HSE06+BSE gives CaMgSeS (space group Amm2, No. 38) a refractive index at 589 nm including excitonic effects of 2.494.
PET-OMAD-S (machine-learned potential) predicts that ZnScS₂ (space group R-3m, No. 166) has an enthalpy of formation of -1.20 eV atom⁻¹.
DFT (PBEsol) predicts that MoGeSi (space group C2/m, No. 12) has a polycrystalline longitudinal elastic wave velocity v_l of 7.403 km s⁻¹, a transverse sound velocity v_t of the polycrystalline aggregate of 4.670 km s⁻¹ and a θ_D^el of 634.3 K.
DFT (PBEsol) predicts that TiPtNiZn (space group I-4m2, No. 119) (remark: without LO-TO splitting) has an ω_max(Γ) of 280 1/cm.
HSE06+D3(BJ) gives BiSbS₂Te (space group Cm, No. 8) a directionally averaged hole effective mass (harmonic mean) of 0.451 m0 and a highest phonon frequency at q = 0 for the cell used in the calculation of 264.0 1/cm.
OFR2 gives CuSnBi (space group F-43m, No. 216) an enthalpy of formation of 0.12 eV atom⁻¹.
r2SCAN meta-GGA predicts that CdAl4P4Se (space group R3m) has an electron band mass of 0.35 m0.
DFT (PBEsol) gives CaSnP₂ (space group I-42d, No. 122) (remark: without LO-TO splitting) an ω_max(Γ) of 352 1/cm.
rVV10 predicts that NbSe₂Cl₂ (space group C2/m, No. 12) (remark: without LO-TO splitting) has an ω_max(Γ) of 328 1/cm.
DFT (PBEsol) gives Rb₂PdF₂Cl₂ (space group Pmm2, No. 25) a bulk modulus B_0 of 16 GPa.
HSE06 hybrid DFT predicts that Cs₄RbCuO₂Te (space group P4/mmm, No. 123) (with the lattice vectors of Cs₄RbCuO₂Se) has a calculated smallest valence-to-conduction band gap at the same k-point of 2.031 eV.
r2SCAN+D3(BJ) gives MgHfSiO₅ (space group Cc, No. 9) (remark: without LO-TO splitting) an ω_max(Γ) of 1004 1/cm.
DFT (PBEsol) gives HfVSi₂O₇ (space group C2, No. 5) a θ_D^el of 532.1 K.
DFT (PBEsol) predicts that BaSc2Y (space group P4/mmm) has a lowest ω_opt(Γ) (< 0 if imaginary) of 62.76 1/cm.
HSE06 hybrid DFT predicts that PtNiAgAl₃ (space group P4mm, No. 99) has a mean density of states in a window of roughly ±0.4 eV centred on E_F of 0.246 states/eV per atom.
GAM predicts that ZrPd₂Sn (space group P6₃/mmc, No. 194) has an enthalpy of formation of -0.57 eV atom⁻¹.
r2SCAN meta-GGA predicts that LaCu (space group R-3m, No. 166) (with the lattice vectors of SrCu) (remark: doubtful) has a Fermi velocity averaged over the Fermi surface of 2.699 10⁵ m/s, an isotropically averaged Drude plasma energy of 2.569 eV and an in-plane Drude plasma frequency of 2.848 eV.
HSE06 hybrid DFT gives VCo (space group Pm-3m, No. 221) (with the lattice vectors of VRu) a net spin moment of 1.01 μ_B/atom.
DFT-LDA predicts that Fe₅SiAs (space group P4/mmm, No. 123) (biaxially strained by -2% in the (001) plane) has a net spin moment of 1.18 μ_B/atom.
HSE06+D3(BJ) gives In₃GaTe₂SeS (space group Cm, No. 8) (+4.5% shear deformation between [001] and [010]) a calculated smallest valence-to-conduction band gap at the same k-point of 1.120 eV, an E_strain of 4.686 meV/atom and a shearing stress of 1.128 GPa.
HISS gives Sr₂Au₃Ge (space group R-3m, No. 166) a lowest ω_opt(Γ) (< 0 if imaginary) of 27.60 1/cm.
SevenNet-l3i5 (machine-learned potential) predicts that Sn2PbGe3Te6 (space group P1) has a transverse sound velocity v_t of the polycrystalline aggregate of 1.318 km s⁻¹ and a θ_D^el of 139.9 K.
rVV10 predicts that SnReS₄ (space group R3m, No. 160) has a mean density of states in a window of roughly ±0.2 eV centred on E_F of 0.408 states/eV per atom.
BLYP predicts that Sc2CuIn (space group P4/mmm) has an enthalpy of formation of -0.34 eV atom⁻¹.
r2SCAN meta-GGA gives PtSn3S8 (space group R-3m) an enthalpy of formation of -0.52 eV atom⁻¹.
DFT (PBEsol) gives LiAlGe (space group F-43m, No. 216) a Poisson's ratio ν_H in the Hill approximation of 0.163, a polycrystalline longitudinal elastic wave velocity v_l of 6.226 km s⁻¹, a transverse sound velocity v_t of the polycrystalline aggregate of 3.953 km s⁻¹ and a θ_D^el of 497.4 K.
HSE06 hybrid DFT gives CsRb₂TlCl₄ (space group P2/m, No. 10) a θ_D^el of 141.8 K.
PET-MAD-S 1.6 (machine-learned potential) gives FrNa₂AsO₄ (space group I-42m, No. 121) a bulk modulus B_0 of 42 GPa.
SevenNet-0 (machine-learned potential) gives MgHgZn₂Te₃Se (space group Cm, No. 8) an enthalpy of formation of -0.55 eV atom⁻¹.
DFT (PBEsol) gives Ta₂V₃Ni (space group R-3m, No. 166) a single-crystal elastic constant C33 of 391.6 GPa, a single-crystal elastic constant C44 of 89.46 GPa, an isotropically averaged Drude plasma energy of 3.696 eV, an in-plane Drude plasma frequency of 3.743 eV, a Drude plasma frequency for light polarized along c of 3.601 eV and a directionally averaged resistivity–mean free path product of 10.18 10⁻¹⁶ Ω m².
DFT (PBEsol) predicts that Cd₃Ag (space group Cmmm, No. 65) has a mean density of states in a window of roughly ±0.4 eV centred on E_F of 0.303 states/eV per atom and a highest phonon frequency at q = 0 for the cell used in the calculation of 159.3 1/cm.
LAK predicts that Ta₂PtPd (space group Cmmm, No. 65) (biaxially strained by +1.5% in the (001) plane) has a mean density of states in a window of roughly ±0.2 eV centred on E_F of 0.607 states/eV per atom, a Fermi velocity averaged over the Fermi surface of 5.510 10⁵ m/s and a direction-averaged in-plane stress σ_ip (positive for tension) of 6.603 GPa.